formula & symmetry & case & theory & shortest Br-Cu distance [Å] & distance of Br from the nearest ideal Cu site (a vacated one) [Å] \\
\hline
cubic Cu & Fm$\bar{3}$m & $\mathrm{Br_{i}}$ defect, lowest-energy site, Br coordinated by 6 Cu, host Cu pushed off lattice sites & r2SCAN meta-GGA & 2.19 & 1.13 \\